Simulation summary

| crystal | system | method | remark | result |
|---|---|---|---|---|
| amorphous multicomponent oxide with In, Ga and Zn cations in a mole ratio of 2:3:1 | O atom (bonded to 1 In, 2 Ga and 1 Zn at 1.91 to 2.42 Å), defect-free, quenched sample 4 | r2SCAN | such values missed their lab check; a learned potential made the glass | electric quadrupole coupling constant C_Q of the O-17 nucleus 2.79 MHz; quadrupole asymmetry parameter η 0.59 |
| In-Ga-O in the amorphous phase (In:Ga at. ratio 3:1) | O atom (bonded to 2 In and 1 Ga; 2.79 Å from the defect) at interstitial H (charge -1; as H on metal; nearest metals Ga at 1.6 Å, In at 2.4 Å, In at 3.1 Å, In at 3.3 Å and Ga at 3.6 Å) | HSE06 on r²SCAN geometries | such values missed their lab check; a learned potential made the glass; usually not the lowest form at this charge; includes a lasting rearrangement of the glass | electric quadrupole coupling constant C_Q of the O-17 nucleus 5.91 MHz |
| Ga-Zn-O in the amorphous phase (Ga:Zn at. ratio 1:2) | O atom (bonded to 2 Ga and 1 Zn; to 2 Ga and 2 Zn without the defect; 3.46 Å from the defect) at an O vacancy with one H 3.9 Å away (charge -1; as H on metal; the missing O was bonded to 1 Ga and 3 Zn; the metals nearest to the vacant site are Zn at 1.5 Å, Zn at 1.6 Å, Zn at 1.8 Å, Zn at 2.0 Å and Zn at 3.3 Å) | HSE06 on r²SCAN geometries | such values missed their lab check; a learned potential made the glass; metals trap two of the electrons, and in HSE06 such forms are almost never as stable as charge +1 | electric quadrupole coupling constant C_Q of the O-17 nucleus 4.87 MHz |
| InGaZnO4 in the amorphous phase | O atom (bonded to 1 In and 2 Ga; 3.89 Å from the defect) at an O vacancy holding one H (charge -1; as H on metal; the missing O was bonded to 1 In, 2 Ga and 1 Zn; nearest metals Ga at 1.5 Å, Zn at 1.7 Å, In at 2.4 Å, Ga at 2.5 Å and Ga at 2.9 Å) | r2SCAN | such values missed their lab check; a learned potential made the glass; it may ionize in a larger cell; metals trap two of the electrons, and in HSE06 such forms are almost never as stable as charge +1 | electric quadrupole coupling constant C_Q of the O-17 nucleus 5.71 MHz; quadrupole asymmetry parameter η 0.24 |
| amorphous multicomponent oxide with In, Ga and Zn cations in a mole ratio of 3:2:1 | O atom (bonded to 2 In, 1 Ga and 1 Zn; 3.98 Å from the defect) at interstitial H (charge +1; as a hydroxyl; nearest metals In at 2.4 Å, In at 2.6 Å, Ga at 3.0 Å, In at 3.1 Å and In at 3.3 Å) | LAK on r²SCAN geometries | such values missed their lab check; a learned potential made the glass | electric quadrupole coupling constant C_Q of the O-17 nucleus 2.79 MHz |
| In-Ga-O in the amorphous phase (In:Ga at. ratio 1:5) | O atom (bonded to 1 In and 2 Ga at 1.87 to 2.08 Å), defect-free, quenched sample 6 | HSE06 on r²SCAN geometries | such values missed their lab check; a learned potential made the glass | electric quadrupole coupling constant C_Q of the O-17 nucleus 4.93 MHz |
| In-Zn-O in the amorphous phase (In:Zn at. ratio 1:1) | O atom (bonded to 2 In and 2 Zn; 2.81 Å from the defect) at an O vacancy (charge +2; the missing O was bonded to 2 In and 2 Zn; nearest metals In at 2.4 Å, In at 2.7 Å, Zn at 2.7 Å, Zn at 2.7 Å and Zn at 2.7 Å) | HSE06 on r²SCAN geometries | such values missed their lab check; a learned potential made the glass | electric quadrupole coupling constant C_Q of the O-17 nucleus -2.59 MHz |
| In-Zn-O in the amorphous phase (In:Zn at. ratio 1:3) | O atom (bonded to 4 Zn; 2.51 Å from the defect) at an O vacancy with one H 2.2 Å away (charge -1; as H on metal; the missing O was bonded to 1 In and 3 Zn; the metals nearest to the vacant site are Zn at 1.6 Å, In at 1.9 Å, Zn at 2.1 Å, Zn at 2.2 Å and Zn at 3.2 Å) | LAK on r²SCAN geometries | such values missed their lab check; a learned potential made the glass; the structure isn't a minimum in HSE06; it may ionize in a larger cell; metals trap two of the electrons, and in HSE06 such forms are almost never as stable as charge +1 | electric quadrupole coupling constant C_Q of the O-17 nucleus 2.68 MHz |
| amorphous In-Ga-Zn oxide (In:Ga:Zn = 2:1:3) | O atom (bonded to 2 In and 1 Zn; to 3 In and 1 Zn without the defect; 2.09 Å from the defect) at an O vacancy (charge +2; the missing O was bonded to 3 In and 1 Zn; nearest metals Zn at 2.1 Å, In at 2.2 Å, In at 2.4 Å, In at 2.6 Å and In at 3.5 Å) | r2SCAN | such values missed their lab check; a learned potential made the glass; includes a lasting rearrangement of the glass | electric quadrupole coupling constant C_Q of the O-17 nucleus 5.93 MHz; quadrupole asymmetry parameter η 0.15 |
| amorphous In-Ga oxide (In:Ga = 2:1) | O atom (bonded to 3 In at 2.08 to 2.23 Å), defect-free, quenched sample 5 | r2SCAN | such values missed their lab check; a learned potential made the glass | electric quadrupole coupling constant C_Q of the O-17 nucleus 2.00 MHz; quadrupole asymmetry parameter η 0.44 |
| Ga-Zn-O in the amorphous phase (Ga:Zn at. ratio 5:1) | O atom (bonded to 2 Ga and 2 Zn; to 2 Ga and 1 Zn without the defect; 2.39 Å from the defect) at interstitial H (charge -1; as H on metal; nearest metals Ga at 1.5 Å, Ga at 2.4 Å, Ga at 2.6 Å, Ga at 3.0 Å and Ga at 3.1 Å) | LAK on r²SCAN geometries | such values missed their lab check; a learned potential made the glass; usually not the lowest form at this charge | electric quadrupole coupling constant C_Q of the O-17 nucleus -3.80 MHz |
| amorphous In-Ga-Zn oxide (In:Ga:Zn = 3:1:1) | O atom (bonded to 4 In; to 3 In without the defect; 3.97 Å from the defect) at interstitial H (charge +1; as a hydroxyl; nearest metals Zn at 2.3 Å, In at 2.6 Å, In at 2.6 Å, In at 2.6 Å and In at 3.0 Å) | LAK on r²SCAN geometries | such values missed their lab check; a learned potential made the glass; the structure isn't a minimum in HSE06; includes a lasting rearrangement of the glass | electric quadrupole coupling constant C_Q of the O-17 nucleus 2.47 MHz |
| amorphous multicomponent oxide with In, Ga and Zn cations in a mole ratio of 1:4:1 | O atom (bonded to 1 In, 2 Ga and 1 Zn at 1.85 to 2.22 Å), defect-free, quenched sample 5 | r2SCAN | such values missed their lab check; a learned potential made the glass | electric quadrupole coupling constant C_Q of the O-17 nucleus 3.35 MHz; quadrupole asymmetry parameter η 0.31 |
| In-Zn-O in the amorphous phase (In:Zn at. ratio 1:2) | O atom (bonded to 2 In and 2 Zn at 1.94 to 2.49 Å), defect-free, quenched sample 3 | r2SCAN | such values missed their lab check; a learned potential made the glass; the sign means little, as η is near 1 | electric quadrupole coupling constant C_Q of the O-17 nucleus 1.34 MHz; quadrupole asymmetry parameter η 0.96 |
| amorphous In-Zn oxide (In:Zn = 5:1) | O atom (bonded to 3 In and 1 Zn; 3.48 Å from the defect) at interstitial H (charge +1; as a hydroxyl; nearest metals Zn at 2.5 Å, In at 2.6 Å, In at 2.6 Å, In at 3.0 Å and Zn at 3.2 Å) | HSE06 on r²SCAN geometries | such values missed their lab check; a learned potential made the glass | electric quadrupole coupling constant C_Q of the O-17 nucleus 1.98 MHz |
| Ga-Zn-O in the amorphous phase (Ga:Zn at. ratio 1:1) | O atom (neighbours Ga at 1.82 Å (which has 4 O), Ga at 1.83 Å (4 O), Zn at 2.05 Å (3 O); 2.93 Å from the defect) at an O vacancy holding two H (charge 0; as two H on metals; the missing O was bonded to 2 Ga and 1 Zn; nearest metals Ga at 1.7 Å, Ga at 2.0 Å, Zn at 2.4 Å, Zn at 3.0 Å and Zn at 3.3 Å) | r2SCAN | such values missed their lab check; a learned potential made the glass | electric quadrupole coupling constant C_Q of the O-17 nucleus 5.54 MHz; quadrupole asymmetry parameter η 0.68 |
| In-Ga-O in the amorphous phase (In:Ga at. ratio 1:1) | O atom (bonded to 2 In and 1 Ga; 3.75 Å from the defect) at an O vacancy (charge +2; the missing O was bonded to 3 In and 1 Ga; nearest metals In at 2.1 Å, Ga at 2.2 Å, In at 2.3 Å, In at 2.6 Å and Ga at 3.4 Å) | r2SCAN | such values missed their lab check; a learned potential made the glass | electric quadrupole coupling constant C_Q of the O-17 nucleus 4.41 MHz; quadrupole asymmetry parameter η 0.64 |
| In2O3 in the amorphous phase | O atom (bonded to 4 In at 2.12 to 2.27 Å), defect-free, quenched sample 5 | r2SCAN | such values missed their lab check; a learned potential made the glass | electric quadrupole coupling constant C_Q of the O-17 nucleus -1.41 MHz; quadrupole asymmetry parameter η 0.84 |
| amorphous multicomponent oxide with In, Ga and Zn cations in a mole ratio of 1:2:1 | O atom (bonded to 1 In and 2 Ga; to 2 In and 2 Ga without the defect; 3.35 Å from the defect) at an O vacancy (charge +2; the missing O was bonded to 1 In and 2 Ga; nearest metals Ga at 2.1 Å, Ga at 2.3 Å, In at 3.2 Å, In at 3.4 Å and Ga at 3.5 Å) | r2SCAN | such values missed their lab check; a learned potential made the glass; the structure isn't a minimum in HSE06; includes a lasting rearrangement of the glass | electric quadrupole coupling constant C_Q of the O-17 nucleus 4.83 MHz; quadrupole asymmetry parameter η 0.85 |
| In-Ga-O in the amorphous phase (In:Ga at. ratio 1:2) | O atom (bonded to 1 In and 2 Ga; 2.76 Å from the defect) at interstitial H (charge -1; as H on metal; nearest metals Ga at 1.7 Å, In at 1.9 Å, Ga at 3.0 Å, Ga at 3.3 Å and In at 3.3 Å) | LAK on r²SCAN geometries | such values missed their lab check; a learned potential made the glass; usually not the lowest form at this charge | electric quadrupole coupling constant C_Q of the O-17 nucleus 4.67 MHz |
| Ga2O3 in the amorphous phase | O atom (bonded to 3 Ga at 1.88 to 1.92 Å), defect-free, quenched sample 7 | HSE06 on r²SCAN geometries | such values missed their lab check; a learned potential made the glass | electric quadrupole coupling constant C_Q of the O-17 nucleus 6.54 MHz |
| amorphous In-Ga-Zn oxide (In:Ga:Zn = 2:1:2) | O atom (bonded to 2 In and 1 Zn; 2.76 Å from the defect) at an O vacancy with one H 2.1 Å away (charge -1; as H on metal; the missing O was bonded to 3 In and 1 Zn; the metals nearest to the vacant site are Zn at 1.7 Å, In at 1.7 Å, In at 2.1 Å, In at 2.6 Å and Zn at 3.6 Å) | HSE06 on r²SCAN geometries | such values missed their lab check; a learned potential made the glass; it may ionize in a larger cell; metals trap two of the electrons, and in HSE06 such forms are almost never as stable as charge +1 | electric quadrupole coupling constant C_Q of the O-17 nucleus 5.61 MHz |
| amorphous multicomponent oxide with In, Ga and Zn cations in a mole ratio of 4:1:1 | O atom (bonded to 3 In and 1 Zn at 2.02 to 2.47 Å), defect-free, quenched sample 6 | r2SCAN | such values missed their lab check; a learned potential made the glass | electric quadrupole coupling constant C_Q of the O-17 nucleus 2.36 MHz; quadrupole asymmetry parameter η 0.77 |
| In-Zn-O in the amorphous phase (In:Zn at. ratio 2:1) | O atom (bonded to 2 In and 1 Zn at 2.01 to 2.15 Å), defect-free, quenched sample 6 | r2SCAN | such values missed their lab check; a learned potential made the glass | electric quadrupole coupling constant C_Q of the O-17 nucleus 5.06 MHz; quadrupole asymmetry parameter η 0.67 |
| amorphous multicomponent oxide with In, Ga and Zn cations in a mole ratio of 1:3:6 | O atom (bonded to 1 Ga and 2 Zn; 2.76 Å from the defect) at interstitial H (charge -1; as H on metal; nearest metals Zn at 1.7 Å, Ga at 1.9 Å, Ga at 2.8 Å, In at 2.8 Å and Zn at 2.9 Å) | r2SCAN | such values missed their lab check; a learned potential made the glass; usually not the lowest form at this charge | electric quadrupole coupling constant C_Q of the O-17 nucleus -3.74 MHz; quadrupole asymmetry parameter η 0.74 |
| Ga-Zn-O in the amorphous phase (Ga:Zn at. ratio 2:1) | O atom (bonded to 3 Ga; 3.03 Å from the defect) at an O vacancy holding one H (charge +1; as H on metal; the missing O was bonded to 2 Ga and 1 Zn; nearest metals Ga at 1.7 Å, Zn at 3.0 Å, Ga at 3.0 Å, Ga at 3.2 Å and Ga at 3.5 Å) | LAK on r²SCAN geometries | such values missed their lab check; a learned potential made the glass; includes a lasting rearrangement of the glass | electric quadrupole coupling constant C_Q of the O-17 nucleus 4.26 MHz |
| Ga-Zn-O in the amorphous phase (Ga:Zn at. ratio 1:5) | O atom (bonded to 4 Zn; 2.94 Å from the defect) at an O vacancy holding one H (charge -1; as H on metal; the missing O was bonded to 4 Zn; nearest metals Zn at 1.6 Å, Zn at 1.8 Å, Zn at 2.1 Å, Zn at 2.3 Å and Zn at 3.1 Å) | HSE06 on r²SCAN geometries | such values missed their lab check; a learned potential made the glass; it may ionize in a larger cell; metals trap two of the electrons, and in HSE06 such forms are almost never as stable as charge +1 | electric quadrupole coupling constant C_Q of the O-17 nucleus 2.85 MHz |
| amorphous multicomponent oxide with In, Ga and Zn cations in a mole ratio of 10:1:1 | O atom (bonded to 3 In; 3.09 Å from the defect) at an O vacancy with one H 2.6 Å away (charge -1; as H on metal; the missing O was bonded to 3 In; the metals nearest to the vacant site are In at 1.9 Å, In at 2.2 Å, In at 2.3 Å, In at 2.9 Å and Zn at 3.2 Å) | HSE06 on r²SCAN geometries | such values missed their lab check; a learned potential made the glass; it may ionize in a larger cell; metals trap two of the electrons, and in HSE06 such forms are almost never as stable as charge +1 | electric quadrupole coupling constant C_Q of the O-17 nucleus 2.39 MHz |
| amorphous multicomponent oxide with In, Ga and Zn cations in a mole ratio of 5:1:6 | O atom (bonded to 1 In and 3 Zn; 3.10 Å from the defect) at an O vacancy (charge 0; the missing O was bonded to 1 In and 2 Zn; nearest metals In at 1.3 Å, Zn at 1.7 Å, Zn at 2.7 Å, Zn at 2.8 Å and Zn at 3.2 Å) | HSE06 on r²SCAN geometries | such values missed their lab check; a learned potential made the glass; includes a lasting rearrangement of the glass | electric quadrupole coupling constant C_Q of the O-17 nucleus -1.84 MHz |
| amorphous multicomponent oxide with In, Ga and Zn cations in a mole ratio of 1:3:2 | O atom (bonded to 1 Ga and 3 Zn; to 1 Ga and 2 Zn without the defect; 3.37 Å from the defect) at an O vacancy with one H 3.9 Å away (charge -1; as H on metal; the missing O was bonded to 1 Ga and 3 Zn; the metals nearest to the vacant site are Ga at 1.6 Å, Zn at 1.6 Å, Ga at 2.0 Å, Ga at 3.2 Å and Ga at 3.3 Å) | LAK on r²SCAN geometries | such values missed their lab check; a learned potential made the glass; it may ionize in a larger cell; metals trap two of the electrons, and in HSE06 such forms are almost never as stable as charge +1 | electric quadrupole coupling constant C_Q of the O-17 nucleus -3.88 MHz |